First-principles data

crystal & system & functional & remark & NQCC C_Q for Ga-71 [MHz] \\
\hline
a-InGaZnO4 model prepared by cooling at 270 K/ps & Ga atom (bonded to 5 O at 1.83 to 2.09 Å), no defects, quench #3 & r2SCAN with semicore states & such values missed their lab check; a learned potential made the glass & -19.0 \\